DFT results

SevenNet-0 (machine-learned potential) gives LiAgF2 (No. 123) a formation energy of -1.78 eV atom⁻¹.
PBE predicts that TiNbCo4Al2 (No. 115) has a formation energy of -0.29 eV atom⁻¹.
PET-OMat-S (machine-learned potential) predicts that AuIn3 (No. 194) has a formation energy of -0.06 eV atom⁻¹.
PBEsol predicts that Ta2V2CN3 (No. 12) has a formation energy of -1.07 eV atom⁻¹.
PBE predicts that SrCaTiFeO6 (No. 216) has a formation energy of -2.53 eV atom⁻¹.
PBE gives La2FeAlO6 (No. 123) (remark: doubtful: the run may have ended in a false, metastable or unconverged electronic or spin state) a formation energy of -2.79 eV atom⁻¹.
r²SCAN+D3(BJ) predicts that Ca2Cl3Br (P3m1) has a formation energy of -2.71 eV atom⁻¹.
PET-OMat-S (machine-learned potential) gives B2 TiAu (No. 221) a formation energy of -0.35 eV atom⁻¹.
r2SCAN predicts that NbRu2Al (No. 225) has a formation energy of -0.76 eV atom⁻¹.
PBE gives In5Ga2Sb7 (No. 160) a formation energy of -0.12 eV atom⁻¹.
PET-OMat-S (machine-learned potential) gives V2MoN3 (No. 71) a formation energy of -0.75 eV atom⁻¹.
LDA predicts that VReS2Se2 (No. 187) (remark: doubtful: it includes the strain energy of another functional's geometry) has a formation energy of -0.59 eV atom⁻¹.
PBE gives Sn2CdIn (Fm-3m) a formation energy of 0.09 eV atom⁻¹.
SevenNet-l3i5 (machine-learned potential) predicts that MgAgZnSn (F-43m) has a formation energy of -0.03 eV atom⁻¹.
PBEsol gives PbCuH4 (No. 123) a formation energy of 0.40 eV atom⁻¹.
PBE+U gives Gd2Pt6Al3 (No. 167) a formation energy of -1.03 eV atom⁻¹.